| formula | symmetry | case | functional | result |
|---|---|---|---|---|
| bcc Mo | - | +1.5% biaxial strain in (001), no Poisson relaxation | PW91 | density of states within about 0.2 eV of the Fermi level 0.645 states/eV per atom; mean Fermi velocity 7.624 10⁵ m/s |
| CaF2-type NiSi₂ | - | -2.4% biaxial strain parallel to (110) | GGA-PBE | density of states within about 0.2 eV of the Fermi level 0.301 states/eV per atom; mean Fermi velocity 6.532 10⁵ m/s; energy relative to the unstrained cell 11.11 meV/atom; mean in-plane stress, positive in tension -5.683 GPa |
| Fe₃AlC | Pm3̄m, no. 221 | lattice parameters set to Ti₃AlC values | GGA-PBE | density of states within about 0.2 eV of the Fermi level 1.220 states/eV per atom; spin polarisation near the Fermi level -68.09 %; largest spin moment on one atom 2.374 μB; Drude plasma energy (mean over directions) 3.139 eV; resistivity times mean free path, ρλ (mean over directions) 12.67 10⁻¹⁶ Ω m² |
| AuLi2AsTe4 | P-42m | - | revPBE | density of states within about 0.2 eV of the Fermi level 0.342 states/eV per atom |